First-principles data

Calculations on the point defect Mn_Nb in A15 Nb3Ir (1 in 24) with BEEF-vdW yield a density of states within about 0.4 eV of the Fermi level of 0.794 states/eV per atom, a spin polarisation near the Fermi level of 1.71 % and a largest spin moment on one atom of 2.334 μB.